Computed values

According to LAK, Ru10SiGe [C2/m] (remark: doubtful: it includes the strain energy of another functional's geometry) has an energy of mixing from Ru5Ge and Ru5Si in the Cmmm structure of 2.088 meV/atom.